Calculated properties

compound  system  functional  remark  vertical ionization energy [eV]  adiabatic ionization energy [eV]  vertical electron affinity [eV]  adiabatic electron affinity [eV]  anion vertical detachment energy [eV]
gaseous WSCl4  name: tetrachlorosulfidotungsten  CCSD(T)//ωB97X-D3(BJ)  not checked against measurements  10.89  10.08  3.23  3.48  3.59